{"formula": "Ga3Se4", "sg": "P2/c, no. 13", "xc": "r²SCAN+rVV10", "atomic volume [A^3/atom]": 25}
{"formula": "BiAsS3", "sg": "P21/m, no. 11", "xc": "r²SCAN+rVV10", "calculated density [g/cm^3]": 5.20, "formation energy with respect to competing phases [meV per atom]": 51, "energy of cohesion [eV/atom]": 3.23}
{"formula": "Pd9Pb", "sg": "Cmmm, no. 65", "case": "compare: mixture", "xc": "DFT (PBEsol)", "V_PBEsol [A^3/atom]": 15.27, "E_f (PBEsol) [eV/atom]": -0.105, "maximum atomic moment m_max at the PBEsol level [μ_B]": 0.00}
{"formula": "CoGaSn2Sb3", "sg": "Pmmm, no. 47", "xc": "r²SCAN+rVV10", "theoretical energy band gap [eV]": 0.0}
{"formula": "V12Fe5B2", "sg": "Cmmm, no. 65", "xc": "DFT (PBEsol)", "remark": "the magnetic order is undecided", "net magnetization [μ_B/atom]": 0.1}
{"formula": "MgTa2N4", "sg": "P-3m1, no. 164", "xc": "r2SCAN meta-GGA", "enthalpy of formation [eV/atom]": -1.2}
{"formula": "ZrNbAl", "sg": "Pmm2, no. 25", "xc": "r2SCAN meta-GGA", "atomic volume [A^3/atom]": 19}
{"formula": "SrSc2O2", "sg": "I4/mmm, no. 139", "xc": "r2SCAN meta-GGA", "enthalpy of formation [eV/atom]": -2.5}